First-principles data

monoclinic HfO2 (P21/c), N on O's site next to S on O's site, charge 0, spin 1/2, on the O site with 4 Hf at a mean 2.20 Å and the O site with 3 Hf at a mean 2.08 Å, about C1 symmetry, nucleus: O with 4 Hf at 2.14 to 2.30 Å, 5.36 Å from the atom with the most spin / r2SCAN on HSE06 geometries (remark: this charge is never the stable one; the sign means little, as η is near 1) / quadrupole coupling eQVzz/h of ¹⁷O: 0.89 MHz
sapphire (aluminium oxide), Al-site Ca neighboring interstitial Cu (Ca_Al–Cu_i), charge -1, spin 1/2, about C3 symmetry, nucleus: O with 3 Al at 1.79 to 1.88 Å and 1 Cu at 2.10 Å, 2.46 Å from the atom with the most spin, mean of 3 alike / HSE06 (remark: this charge is never the stable one; the sign means little, as η is near 1) / quadrupole coupling eQVzz/h of ¹⁷O: 2.18 MHz / field-gradient asymmetry η: 0.99
monoclinic ZrO2 (P21/c), Cl on O's site next to Mg on Zr's site, charge 0, spin 1/2, on the O site with 3 Zr at a mean 2.09 Å, about C1 symmetry, nucleus: O with 2 Zr at 2.14 to 2.15 Å and 1 Mg at 2.33 Å, with the most spin / r2SCAN on HSE06 geometries (remark: this charge is never the stable one) / quadrupole coupling eQVzz/h of ¹⁷O: -12.2 MHz / net spin on the atom (in its Voronoi cell): 0.705 electrons
ordered Hf0.5Zr0.5O2 (Pc, monoclinic), Hf-site Ta (TaHf), polar orthorhombic phase, Hf and Zr in alternate (001) planes, charge -2, spin 1/2, about C1 symmetry, nucleus: O with 2 Hf at 2.13 to 2.26 Å and 2 Zr at 2.15 to 2.25 Å, 3.7 Å from the atom with the most spin / r2SCAN on HSE06 geometries (remark: this charge is never the stable one) / quadrupole coupling eQVzz/h of ¹⁷O: -1.48 MHz / net spin on the atom (in its Voronoi cell): 0.023 electrons